- amorphous SrTiO3, reaction Sr-O + H2O → Sr-OH + H-O of one molecule with one Sr-O bond, at one 2.65 Å bond picked as typical, with the attacked Sr bonded to 7 O, and the leaving O to 1 Ti and 3 Sr at angles of 101°, 116° and 125° to the bond, with the molecule beside it, before it reacts: r2SCAN+rVV10 (remark: a learned potential made the glass; other bonds change too) Bader charge of the attacked Sr 1.64 e, Bader charge of the leaving O -1.34 e, Bader charge of the molecule's O -1.38 e, Bader charge of the transferred H 0.63 e